Calculated properties

When the (10-1) surface of Nb5Mo (C2/m) is calculated with r2SCAN, the E_vac − EF is 3.77 eV.
When tetragonal NbTa4Ge3(101) (I4/mcm) is calculated with r2SCAN, the E_vac − EF is 4.19 eV.
We ran r2SCAN+rVV10 on monoclinic InCoHf2(100) (C2/m) (spin polarization neglected) and found that its E_vac − EF is 3.10 eV.
We ran r2SCAN on A15 IrMo3(321) and found that its E_vac − EF is 4.29 eV.
When cubic ZnPtGe(110) (F-43m) is calculated with r2SCAN, the E_vac − EF is 4.62 eV.
We ran r2SCAN+rVV10 on the (120) surface of NaTlBi4 (Cmcm) and found that its E_vac − EF is 3.73 eV.
When hexagonal GaNi2(11-24) (P63/mmc) (spin polarization neglected) is calculated with r2SCAN, the E_vac − EF is 4.67 eV.
We ran r2SCAN+rVV10 on the (101) surface of LaAuBi2 (P4/nmm) and found that its E_vac − EF is 4.11 eV.
When the (001) surface of YRh2Si2 (I4/mmm) is calculated with r2SCAN, the E_vac − EF is 2.80 eV.
When orthorhombic NiTaB(131) (Cmcm) (spin polarization neglected) is calculated with r2SCAN+rVV10, the E_vac − EF is 4.16 eV.
When rhombohedral Pd2Y3(0001) (R-3) is calculated with r2SCAN+rVV10, the E_vac − EF is 3.25 eV.
We ran r2SCAN on rhombohedral Co7Y2(0001) (R-3m) and found that its E_vac − EF is 2.79 eV.